DFT results

BaMo2O6 (Cmcm) by r²SCAN → volume per atom 13.9 Å3/atom
W6B (C2/m) by r²SCAN → volume per atom 14.4 Å3/atom
BaPd3Si5 (Cm) by r²SCAN → volume per atom 18.7 Å3/atom
NiFe2O4 (Ima2) by r2SCAN+U → volume per atom 10.5 Å3/atom
BaCoPtO4 (Cm) by r2SCAN+U → volume per atom 14.0 Å3/atom
GaHF4 (P21/c) by r2SCAN+rVV10 → volume per atom 10.1 Å3/atom
SrSc3As3 (P21/m) by r²SCAN → volume per atom 24.6 Å3/atom
CaZrO2 (P63/mmc) by r²SCAN → volume per atom 12.6 Å3/atom